ordered AmOBr0.5Cl0.5 in P4mm, +3% (100) biaxial strain by r2SCAN meta-GGA => largest atomic spin magnetic moment 6.026 μB
Ag1 Fe1 Se4 Sn1 in Imma by HSE06 hybrid DFT => largest atomic spin magnetic moment 1.361 μB